Computed values

scalar-relativistic r2SCAN run on free pair of neutral magnesium and krypton atoms, lowest unrestricted SCF solution located finished: net number of unpaired electrons at 1.8 Å = 0.00, net number of unpaired electrons at 2 Å = 0.00, net number of unpaired electrons at 2.2 Å = 0.00, net number of unpaired electrons at 2.4 Å = 0.00, net number of unpaired electrons at 2.6 Å = 0.00, net number of unpaired electrons at 2.8 Å = 0.00